TiOs7B16 [P-6m2], no spin
functional: r²SCAN
calculated band gap: 0.00 eV

Ca2Ru2O7 [Ima2]
functional: HSE
calculated band gap: 1.71 eV

N3ScZr2 [P6_3mc, #186]
functional: r²SCAN
energy of formation: -2.05 eV per atom

CaO4Rh2 [Fd-3m, #227]
functional: HSE
calculated band gap: 3.12 eV